r2SCAN+U predicts that the hafnium molybdenum oxide HfMoO4 in C2/m, No. 12 has an average spin moment per Mo atom including induced moments of 2 μB.
r2SCAN+U gives the potassium cobalt molybdenum oxide K4CoMo4O15 in P-1, No. 2 an average spin moment per Co atom including induced moments of 3 μB.
DFT (r2SCAN) gives GdBi2O4I in P4/mmm, No. 123 an average spin moment per Gd atom including induced moments of 7 μB.
r2SCAN+rVV10 predicts that the cesium lithium gadolinium iodide Cs2LiGdI6 in Fm-3m, No. 225 has an average spin moment per Gd atom including induced moments of 7 μB.